vdW-DF-cx predicts that InBiTe2(11-20) surface (R-3m, #166) (film thickness 4.5 Å) has an electron affinity of 4.0 eV. r²SCAN gives a sheet of Hf4ZrS8Te2 (C2/m) (1 layer) an electron affinity of 5.0 eV. HISS+SOC predicts that BaLaAgS3(010) surface (P21/m, #11) (film thickness 4.2 Å) has an electron affinity of 1.7 eV. HISS gives MnSbSe2Br(010) surface (Pnma, #62) (film thickness 7.9 Å) (remark: not the ground state) an electron affinity of 3.8 eV. r²SCAN predicts that Cs2TlSb(010) surface (P21/m, #11) (film thickness 4.7 Å) has an electron affinity of 1.5 eV. EV93 predicts that Cu2SiS3(110) surface (Cmc21, #36) (film thickness 10.9 Å) has an electron affinity of 3.3 eV. SCAN predicts that GeSi3(001) surface (Pmmn, #59) (21.9-Å-thick slab passivated with hydrogen) has an electron affinity of 3.9 eV. HSE gives Li3UO4(100) surface (I4/mmm, #139) (film thickness 4.4 Å) an electron affinity of 1.3 eV. LDA gives 4H-Ge(10-11) surface (10.9-Å-thick slab passivated with hydrogen) an electron affinity of 3.9 eV. PBEsol+D3(BJ) predicts that a 2D sheet of SbSeCl (P21/m, #11) (number of layers: 1) has an electron affinity of 5.0 eV. GGA-PBEsol gives a 2D sheet of In3GaSe3S (remark: doubtful) an electron affinity of 4.3 eV. LDA gives a 2D sheet of ZrSn2S6 (P-31m, #162) (number of layers: 1) an electron affinity of 6.2 eV.